Simulation summary

We ran DFT-r2SCAN on interfacial H in the Ir(111)/SiO₂(0001) coincidence interface (crystalline SiO₂, α-quartz structure, O-terminated) (most stable site, one solute atom per 0.83 nm², matched at 13:4 surface cells, rotated by 13.9°, SiO2 strained by -0.4% and -0.4%) (remark: an idealized interface, with no sites tried inside the SiO2; the partner has distorted) and found that its smallest H-O spacing around the H solute is 1.02 Å, its atoms-in-molecules (AIM) charge of the H solute atom is 0.68 e and its Voronoi atomic volume of segregated H is 11.1 Å^3.